{"compound": "clean (110) facet of W", "system": "reaction Hf(NMe2)4 → C8H23HfN4* + H* (by C-H scission; Hf(NMe2)4 = tetrakis(dimethylamido)hafnium) at a full inhibitor layer of benzenethiol (bound by PhSH → C6H5* + S* + ½ H2; 2.0 per nm²), 1.48 nm² supercell", "method": "r2SCAN+rVV10", "remark": "not checked against measurements; a product has no bond to the surface, and might desorb", "ΔE_rxn (separated reactants → adsorbed products) [eV]": -0.72}
{"compound": "α-quartz SiO2(0001) with 9.7 geminal silanols per nm²", "system": "etch step (*O)SiF3 + CF4(g) → *OCF3 + SiF4(g) (CF4 breaking the last Si-O back bond; once the site has reacted with 1 HF), 1.44 nm² cell", "method": "RPBE//r2SCAN+rVV10", "remark": "not checked against measurements", "E(separated products) − E(separated reactants) [eV]": -0.14}
{"compound": "clean (110) facet of Mo", "system": "reaction MoCl5 → MoCl4* + Cl* at a full inhibitor layer of 3-hexyne (bound by hexyne → C6H9* + ½ H2; 3.3 per nm²), less one molecule per cell,, 1.54 nm² supercell", "method": "rev-vdW-DF2//r2SCAN+rVV10", "remark": "not checked against measurements; other bonds change too", "ΔE_rxn (separated reactants → adsorbed products) [eV]": -4.90}
{"compound": "reaction Ru(dmbd)* → Ru(CH3C(CH2)C(CH2)CH2)* + H* on Ru(10-15)", "system": "dmbd: 2,3-dimethylbutadiene", "method": "RPBE//rev-vdW-DF2", "remark": "this method puts whole depositions too far uphill", "reaction energy for separately adsorbed reactants and products [eV]": -0.50}
{"compound": "hydrogen-transfer step H2O* + Me-amd* → OH* + HMe-amd* over Rh(111)", "system": "HMe-amd: N,N'-dimethylacetamidine, Me-amd: N,N'-dimethylacetamidinate", "method": "RPBE//rev-vdW-DF2", "remark": "not checked against measurements", "reaction energy for separately adsorbed reactants and products [eV]": 0.59}
{"compound": "the reaction SiH3SiH2SiH2* → SiH2SiH2* + SiH3* on Co/Si-terminated CoSi(100)", "method": "optB88-vdW//rev-vdW-DF2", "remark": "not checked against measurements; an adsorbate has partly split", "reaction energy for separately adsorbed reactants and products [eV]": 0.09}
{"compound": "non-crystalline Al2O3 with 7.2 surface OH groups per square nanometer", "system": "reaction O-[C4H12NSi]* + WF6 → O-WF5* + [C4H12NSi]F at a full inhibitor layer of bis(dimethylamino)dimethylsilane (bound by SiMe2(NMe2)2 + H* → SiC4H12N* + C2H7N; 1.8 per nm²), less one molecule per cell,, 1.11 nm² supercell", "method": "rev-vdW-DF2//r2SCAN+rVV10", "remark": "not checked against measurements; one patch of a glass that a learned potential made; other bonds change too; the slab has a lower form", "ΔE_rxn (separated reactants → adsorbed products) [eV]": -1.08, "ΔE, separated reactants → separated products [eV]": -0.57}
{"compound": "clean amorphous InGaZnO4 surface", "system": "reaction HfCl3* → HfCl2* + Cl* (further dissociation; following HfCl4 → HfCl3* + Cl*; the grafted Hf is bonded to three O of the surface), 1.16 nm² supercell", "method": "RPBE//r2SCAN+rVV10", "remark": "not checked against measurements; one patch of a glass that a learned potential made", "reaction energy (to the product, at the best site found) [eV]": -0.28}
{"compound": "the reaction cyclo[CH(SiCl)CHCHCHCH]* → (Cp)* + SiCl* on Si-terminated hexagonal MoSi2(10-11)", "method": "rev-vdW-DF2", "remark": "not checked against measurements", "reaction energy for separately adsorbed reactants and products [eV]": 0.35}
{"compound": "the reaction Al(C2H5)2* + NiCl2* → Al(C2H5)2Cl* + NiCl* on Al/Ni-terminated NiAl(110)", "method": "rev-vdW-DF2", "remark": "this method puts whole depositions too far uphill", "reaction energy for separately adsorbed reactants and products [eV]": -0.03}
{"compound": "amorphous Si3N4 with 4.3 NH2 and 4.3 NH per nm², carrying the product of Mo(C6H6)2 → Mo(C6H6)* + C6H6", "system": "reaction Mo(C6H6)* + H2 → MoH(C6H6·H)*, 1.16 nm² cell", "method": "optB88-vdW//r2SCAN+rVV10", "remark": "not checked against measurements; its edge-sharing tetrahedra may be unusually reactive; its electronic state is in doubt; one patch of a glass that a learned potential made; the precursor's own reaction is doubtful; the slab has a lower form", "ΔE, separated reactants → adsorbed products, annealed surface [eV]": 0.38}
{"compound": "the reaction CH3CH(CH2)OH* → CH3C(CH2)OH* + H* on Ir(111)", "method": "RPBE//rev-vdW-DF2", "remark": "not checked against measurements", "reaction energy for separately adsorbed reactants and products [eV]": -0.02}
{"compound": "reaction Hacac* → acac* + H* on Sc/Si-terminated ScSi(010) (axes c < a < b)", "system": "Hacac: acetylacetone (enol), acac: acetylacetonate", "method": "rev-vdW-DF2", "remark": "not checked against measurements; the program warned about an electronic state", "reaction energy for separately adsorbed reactants and products [eV]": -0.75}
{"compound": "the reaction PtF6* + SiI3* → PtF5* + SiFI3* on Si-terminated PtSi(011) (axes b < a < c)", "method": "optB88-vdW//rev-vdW-DF2", "remark": "this method puts whole depositions too far uphill; a pose with a barely broken bond is lower", "reaction energy for separately adsorbed reactants and products [eV]": -1.03}
{"compound": "the reaction CH3C(CH)N* → CH3CCH* + N* on Si-terminated Mo3Si(110)", "method": "r2SCAN+rVV10//rev-vdW-DF2", "remark": "not checked against measurements", "reaction energy for separately adsorbed reactants and products [eV]": 0.94}
{"compound": "CN* → C* + N* on Si/Ti-terminated Ti5Si3(0001)", "method": "r2SCAN+rVV10//rev-vdW-DF2", "remark": "not checked against measurements; run without spin, with rev-vdW-DF2's change with spin added; the program warned about an electronic state", "reaction energy for separately adsorbed reactants and products [eV]": -1.41}